{"compound": "gas-phase dissociation ZrCl(OMe)⁺ → Zr(OMe)⁺ + Cl", "method": "ωB97M-V//ωB97X-D3(BJ)", "remark": "not checked against measurements", "D(0 K) [eV]": 4.69}
{"compound": "non-crystalline In–Ga–Zn oxide with [In]:[Ga]:[Zn] = 1:3:6", "system": "O atom (bonded to 1 In, 1 Ga and 1 Zn; 2.32 Å from the defect) at an O vacancy (charge +2; the missing O was bonded to 2 Ga and 1 Zn; nearest metals Ga at 1.8 Å, Zn at 2.0 Å, Ga at 2.7 Å, Zn at 3.0 Å and Zn at 3.5 Å)", "method": "LAK on r²SCAN geometries", "remark": "such values missed their lab check; a learned potential made the glass; includes a lasting rearrangement of the glass", "NQCC C_Q for ¹⁷O [MHz]": 4.51}
{"compound": "tantalum arsenide", "space_group": "I41md, #109", "system": "freestanding nanowire (growth direction [110], diameter 0.43 nm), Ta2As2 per period, 4 atoms in total", "method": "DFT-r2SCAN", "remark": "not checked against measurements; magnetic here, unlike the bulk, perhaps spuriously", "energy per atom relative to the bulk crystal at 0 K [eV atom⁻¹]": 1.734, "excess energy per unit nominal surface area at 0 K [J m⁻²]": 1.70}
{"compound": "amorphous InGaZnO4 of low density (5.24 g/cm³)", "system": "Zn atom (with a share of the trapped electrons; neighbours O at 1.93, 1.97 and 2.09 Å; nearest metal Ga at 2.51 Å; 1.72 Å from the defect) at an O vacancy (charge 0; the missing O was bonded to 1 In, 1 Ga and 1 Zn; nearest metals Ga at 1.5 Å, Zn at 1.7 Å, In at 2.3 Å, Zn at 3.0 Å and Zn at 3.2 Å)", "method": "DFT-r2SCAN", "remark": "not checked against measurements; a learned potential made the glass; the structure isn't a minimum in HSE06; with the core hole its sign may differ", "initial-state zinc 1s core-electron binding energy minus its mean value in the film without defects [eV]": 0.46, "Zn 1s BE shift (initial state only, same atom, defective minus pristine) [eV]": 0.77}
{"compound": "amorphous In-Ga-Zn oxide (In:Ga:Zn = 1:3:2)", "system": "O atom (bonded to 1 In and 2 Ga; 3.39 Å from the defect) at an O vacancy holding one H (charge -1; as H on metal; the missing O was bonded to 2 In, 1 Ga and 1 Zn; nearest metals Ga at 1.8 Å, In at 1.9 Å, Zn at 2.6 Å, In at 3.0 Å and Ga at 3.6 Å)", "method": "HSE06 on r²SCAN geometries", "remark": "such values missed their lab check; a learned potential made the glass; it may ionize in a larger cell; metals trap two of the electrons, and in HSE06 such forms are almost never as stable as charge +1", "NQCC C_Q for ¹⁷O [MHz]": 4.91}
{"compound": "clean GaAs(110)", "system": "reaction Mg(C5H5)2(g) → MgC5H5* + C5H5* (dissociative adsorption; MgC5H5 goes to the As atom and C5H5 to the Ga atom) at two bonded surface atoms (bare Ga and bare As), 1.35 nm² cell", "method": "ωB97M-V//r²SCAN+rVV10", "remark": "r2SCAN+rVV10 missed its lab check on barriers; the saddle covers only part of the step", "activation energy from the adsorbed state [eV]": 0.64, "ΔE_TS with reactants at infinite separation as reference [eV]": -0.25, "reverse reaction barrier [eV]": 0.52, "energetic span of the reaction path (largest rise from any state to a later one) [eV]": 0.64}
{"compound": "HZO", "space_group": "Cmmm, #65", "system": "Si_O center, occupying the 4g lattice site, which has 1 hafnium and 2 zirconium nearest neighbours at 2.10 Å on average, grown to best favour this defect, with silicon and oxygen chemical potentials of -0.02 eV and -4.64 eV measured from their elemental values", "method": "r²SCAN with HSE06 band edges", "remark": "the host itself is unstable; the chemical potentials are unsure; an unsure finite-size correction; not checked against measurements", "E_f(q = +5, E_F = E_VBM) [eV]": -13.38}
{"compound": "TaF5 adsorbed on the hydroxylated monoclinic ZrO2 (-111) surface (4.5 bridging OH/nm²)", "system": "intact molecule, surface coverage 0.75 nm^-2", "method": "r²SCAN+rVV10", "remark": "a bond of the surface opens", "surface deformation energy [eV]": 1.74, "ΔE_def of the adsorbate [eV]": 3.79, "interaction energy between the distorted adsorbate and distorted surface [eV]": -9.29, "nonlocal dispersion contribution to the adsorption energy [eV]": -0.44, "ΔZPE_ads [eV]": 0.04, "maximum adsorbate vibrational wavenumber (harmonic approximation) [1/cm]": 679}
{"compound": "Ru(CH3)Cp(CO)2 adsorbed on Ru(0001)", "method": "optB88-vdW//rev-vdW-DF2", "remark": "the same calculation in rev-vdW-DF2 missed its lab check", "ΔE_ads (negative for stable adsorption) [eV]": -2.64, "formation energy ΔE_f with respect to solid ruthenium and gaseous CH4, H2O and H2 [eV]": 7.66}
{"compound": "rutile-type TiO2(110) slab with 2.6 HCl per nm² adsorbed on its originally bare surface", "system": "reaction HCl(g) → HCl(surface, split or whole), 1.15 nm² surface cell", "method": "r²SCAN+rVV10", "remark": "not checked against measurements; sensitive to the slab's thickness", "average ΔE of reaction over the coverage range from zero to the present coverage [eV]": -1.39, "incremental reaction energy, averaged from 1.7 per nm² up to this coverage [eV]": -1.19}
{"compound": "reaction Al(N(CH3)2)3Br* → Al(N(CH3)2)2Br* + N(CH3)2* on Al-terminated γ-TiAl(110)", "method": "RPBE//rev-vdW-DF2", "activation energy from the adsorbed reactant [eV]": 0.57}
{"compound": "gaseous IrOF4⁺", "system": "singlet, cation of: tetrafluorooxoiridium", "method": "ωB97X-D3(BJ)", "Hirshfeld charge q(Ir) [e]": 1.11, "Hirshfeld charge q(O) [e]": 0.09, "q_Hirshfeld per F atom [e]": -0.05}
{"compound": "rutile TiO2 with 1 Sc for Ti and 1 Cl for O in 8 formula units", "system": "lowest arrangement found, stress-free, space group Cm, the ideal rutile cell's axes a ≤ b, single domain at 0 K and fixed strain", "method": "r²SCAN+rVV10 with PBEsol's Born charges and ε∞", "remark": "this method missed its lab check; seems to include a switch that may be irreversible; the cell is polar, so this may be a frozen ferroelectric's response; undoped rutile TiO2 comes out much too soft", "differential permittivity along a averaged over fields from −1 to +1 MV/cm": 110, "P(1 MV/cm) − P(0) along a in the stiffer sense [μC/cm2]": 6.68, "energy storage density (ESD) at 1 MV/cm in the stiffer of the ±a directions [J/cm³]": 3.04, "induced dipole moment per unit volume along a at 1 MV/cm (softer bias polarity) [μC/cm2]": 12.61, "stored energy density at 1 MV/cm along a (softer field polarity) [J/cm³]": 3.07}
{"compound": "cobalt monosilicide", "space_group": "P213, #198", "system": "(2 0 1) surface plane, outer planes as cut: Co/Co/Co/Si at depths of 0.0/0.4/0.6/0.8 Å", "method": "optB88-vdW//rev-vdW-DF2", "remark": "not checked against measurements", "work function Φ [eV]": 4.6, "lab value": "CoSi (P213): work function = 4.87 eV (polycrystal)"}
{"compound": "bare platinum(111)", "system": "inhibitor layer of butanal (bound by butanal → C4H7O* + ½ H2), 1.67 nm² supercell", "method": "r²SCAN+rVV10", "remark": "this method missed its lab check on layers' densities and losses", "stepwise reaction energy per added molecule for a coverage increase from 4.2 to 4.8 molecules/nm² [eV]": -1.19, "stepwise reaction energy per added molecule for a coverage increase from 4.8 to 5.4 molecules/nm² [eV]": -0.71, "stepwise reaction energy per added molecule for a coverage increase from 5.4 to 6 molecules/nm² [eV]": -0.29}
{"compound": "gas-phase reaction Be(OiPr)2 → Be(OiPr) + OiPr", "method": "a collision-limit estimate on ωB97M-V//PBE0-D3(BJ)", "remark": "not checked against measurements", "log10 of the upper limit to the high-pressure-limit rate constant (s⁻¹) at 200 °C": -38.6, "log10 of the upper limit to the high-pressure-limit rate constant (s⁻¹) at 300 °C": -28.4, "log10 of the upper limit to the high-pressure-limit rate constant (s⁻¹) at 400 °C": -21.3}